indium ruthenium oxide (InRuO4) in No. 13, (11-1) slab by DFT (r2SCAN) -> surface energy 1.02 J/m^2
ZnSnSb2 (zinc tin antimonide) in No. 122, (114) slab by DFT (r2SCAN) (remark: may be polar) -> surface energy 0.61 J/m^2
scandium palladium silicide (ScPd7Si2) in No. 139, (100) slab by DFT (r2SCAN) -> surface energy 1.64 J/m^2
Zn3Bi4Sb2 in P-1, (110) surface by r²SCAN+rVV10 -> surface energy 0.43 J/m^2
silver magnesium gallium telluride (AgMgGaTe3) in No. 8, (111) slab by r²SCAN+rVV10 -> surface energy 0.45 J/m^2
(10-10) intermetallic Ta2Mn3Ir surface in No. 194 by DFT (r2SCAN) -> surface energy 2.39 J/m^2
SrIn3 in P63/mmc, (30-31) surface by DFT (r2SCAN) (remark: perhaps lowered by a distortion) -> surface energy 0.57 J/m^2
magnesium zinc sulfide (Mg3ZnS4) in No. 215, (110) slab by DFT (r2SCAN) -> surface energy 0.64 J/m^2
(120) Li2MgSiSe4 surface in No. 31 by DFT (r2SCAN) -> surface energy 0.29 J/m^2
BaTl8 in I4/mmm, (101) surface by r²SCAN+rVV10 -> surface energy 0.56 J/m^2
(131) Ba4P2O surface in No. 64 by r²SCAN+rVV10 -> surface energy 0.64 J/m^2
barium bismuth oxide (BaBi2O4) in No. 12, (100) slab by DFT (r2SCAN) -> surface energy 0.06 J/m^2
Sc6TeSe3 in P21/m, (10-2) surface by DFT (r2SCAN) -> surface energy 0.73 J/m^2
manganese molybdenum nitride (MnMo17N36) in No. 8, (201) slab by DFT (r2SCAN) (remark: may be polar) -> surface energy 2.22 J/m^2
lanthanum palladium germanide (La2Pd2Ge) in No. 15, (11-3) slab by DFT (r2SCAN) -> surface energy 1.02 J/m^2
tantalum aluminum nitride (Ta3Al2N) in No. 213, (210) slab by r²SCAN+rVV10 -> surface energy 2.77 J/m^2
palladium zinc antimonide (Pd9ZnSb2) in No. 123, (112) slab by DFT-PBEsol -> surface energy 1.48 J/m^2
(110) intermetallic Ba12PtAu6 surface in No. 204 by DFT (r2SCAN) (remark: perhaps lowered by a distortion) -> surface energy 0.29 J/m^2
gallium aluminum tungsten nitride (Ga7Al24WN32) in No. 1, (100) slab by DFT (r2SCAN) -> surface energy 2.10 J/m^2
U2Al in P6/mmm, (21-30) surface by DFT (r2SCAN) -> surface energy 1.51 J/m^2
(10-12) hcp scandium surface by DFT (r2SCAN) -> surface energy 1.38 J/m^2
(001) La2Ni4Ge3As surface in No. 99, no spin by DFT (r2SCAN) -> surface energy 1.23 J/m^2
zinc indium aluminum selenide (ZnInAlSe4) in No. 82, (101) slab by r²SCAN+rVV10 (remark: may be polar) -> surface energy 0.59 J/m^2
(221) intermetallic W5Pt3 surface in No. 65 by DFT (r2SCAN) -> surface energy 2.67 J/m^2